First-principles data

| Formula | Theory | Remark | Result |
|---|---|---|---|
| NaNb0.25Ta0.75O3–Ba0.5Ca0.5Sn0.75Ge0.25O3 heterointerface on NaNb0.25Ta0.75O3(001) | a dielectric-dependent hybrid with spin–orbit coupling | this method failed a lab check: barrier for electrons | electron barrier from the first layer into the second -0.227 eV |
| AlN/Al0.875Ga0.125N on Al0.9375Ga0.0625N(0001) | HSE06 with spin–orbit coupling | - | electron barrier from the first layer into the second -0.259 eV; theoretical first layer's gap 5.60 eV; theoretical second layer's gap 5.29 eV |